First-principles data

1. Cu2SiSe3 [Imm2], neutral Se-on-Cu antisite, 30-atom cell: DFT (PBEsol) density of states within about 0.4 eV of the Fermi level 0.283 states/eV per atom
2. PtNi<sub>3</sub> [Cmmm]: r2SCAN+rVV10 density of states within about 0.4 eV of the Fermi level 1.130 states/eV per atom, spin polarisation near the Fermi level -73.40 %, largest spin moment on one atom 0.877 μB
3. Pd2AuCu3 [P4/mmm]: EAM (force field) lowest optical phonon at the zone centre (negative if imaginary) 81.77 cm⁻¹
4. Ca, slab model of the (0001) surface, ~13 Å thick, outermost Ca replaced by La: HSE06 hybrid DFT calculated band gap 0.0 eV
5. Mg<sub>3</sub>Y<sub>2</sub>Cu [P6<sub>3</sub>/mmc]: SevenNet-0 (machine-learned potential) shear modulus (Hill average) 14.12 GPa, Young's modulus (Hill average) 38.44 GPa, elastic constant C11 62.99 GPa, elastic constant C12 39.36 GPa, elastic constant C13 35.84 GPa, elastic constant C33 67.11 GPa
6. InMnGaF<sub>6</sub> (11-20) [P312], 5.4 Å thick: DFT (PBEsol) magnetic moment 0.6 μB/atom
7. ZrTiO<sub>4</sub> (001) [P2<sub>1</sub>], 5.1 Å thick: SCAN electron affinity 1.8 eV
8. HfTaNb (11-20) [P3m1], 4.7 Å thick: HSE06 hybrid DFT work function 4.4 eV
9. GeSeS [Pc]: DFT-LDA electron effective mass 0.58 m_e
10. CaAgSb (010) [Pnma], 9.1 Å thick: DFT-LDA electron affinity 3.6 eV
11. Mg<sub>2</sub>Cd<sub>3</sub>SSe<sub>4</sub> [R3m]: r2SCAN meta-GGA formation energy -1.1 eV/atom
12. Cd<sub>3</sub>Hg<sub>2</sub>Se<sub>2</sub>Te<sub>3</sub> (010) [Cm], 6.7 Å thick: DFT (PBEsol) ionization potential 5.3 eV
13. IrGe<sub>2</sub> [Fm-3m], neutral Ge vacancy, Ge-rich case, periodic cell with 24 atoms: HSE06 hybrid DFT (remark: doubtful: it includes the strain energy of another functional's geometry) formation energy 1.7 eV
14. Cu<sub>2</sub>HfSeS<sub>2</sub> [P2<sub>1</sub>/m]: B1WC onset of strong absorption (10 per μm) 2.692 eV, reflectance at 589 nm 28.00 %, refractive index at 589 nm 3.238, extinction coefficient at 589 nm 0.165, refractive index at 193 nm 2.056, extinction coefficient at 193 nm 1.359
15. BaSn<sub>2</sub>Ge<sub>2</sub> [I4/mmm]: r2SCAN meta-GGA density of states within about 0.4 eV of the Fermi level 0.354 states/eV per atom
16. KInTe<sub>2</sub> (100) [I4/mcm], 4.3 Å thick: DFT (PBEsol) electron affinity 3.4 eV
17. Ta5W4Co [P4/mmm]: HSE06 hybrid DFT density of states within about 0.4 eV of the Fermi level 0.547 states/eV per atom
18. CaPtAs (11-20) [P-6m2], 8.4 Å thick: HSE06 hybrid DFT (remark: doubtful) work function 4.1 eV
19. TiVCoAl, (110) film, about 8 Å thick, with Ga for the outermost Al: DFT (PBEsol) magnetic moment 0.6 μB/atom
20. LiYCu<sub>2</sub>P<sub>2</sub> (10-10) [P-3m1], 6.8 Å thick: r2SCAN meta-GGA surface energy 1.6 J/m2
21. Zn<sub>5</sub>S<sub>4</sub>Te (100) [I-4], 4.3 Å thick: HISS calculated band gap 3.0 eV
22. Zr<sub>2</sub>Rh<sub>3</sub>Si [R-3m], In dopant on a Si site, on 1 of 4 sublattice sites: r2SCAN-L density of states within about 0.4 eV of the Fermi level 0.698 states/eV per atom
23. TaSn<sub>4</sub>Se<sub>10</sub> [P-3m1], Bi dopant on a Sn site (site 2 of 2), on 1 of 12 sublattice sites: r2SCAN+D3(BJ) lattice constant a 3.773 Å, lattice constant c 31.19 Å, mean distance from the doped site to its 6 nearest neighbours 2.833 Å, change in volume per atom 0.763 %
24. CsCuZnSe<sub>2</sub> [Cmme], neutral Se on the Cu site, simulation box of 30 atoms: DFT-LDA (remark: doubtful) net spin moment of the cell 0.336 μB, largest spin moment on one atom 0.097 μB
25. Co<sub>3</sub>Zn (11-20) [P-6m2], 5.0 Å thick: r2SCAN meta-GGA work function 4.4 eV
26. ScZrRuFe (110) [F-43m], 8.9 Å thick: r2SCAN meta-GGA (remark: doubtful: it includes the strain energy of another functional's geometry) surface energy 1.9 J/m2
27. CaSn<sub>2</sub>Bi<sub>2</sub> (001) [Cmcm], 4.6 Å thick: DFT (PBEsol) surface energy 0.5 J/m2
28. PdAu (100) [Pmma], 9.3 Å thick: MACE-MPA-0 (machine-learned potential) surface energy 1.0 J/m2
29. CaRhAl5 [P4/mmm], La substituting for Ca, 1 in 4: r2SCAN+SOC (remark: doubtful) substitution energy -0.6 eV
30. CoMnS<sub>3</sub> (100) [P2<sub>1</sub>/m], 11.3 Å thick: HSE06 hybrid DFT magnetic moment 0.8 μB/atom
31. SbAt<sub>3</sub> [R-3]: optB88-vdW electron effective mass 0.38 m_e
32. ScVFe<sub>2</sub> (110) [P4/mmm], 6.2 Å thick: PBEsol+SOC (remark: doubtful) magnetic moment 0.3 μB/atom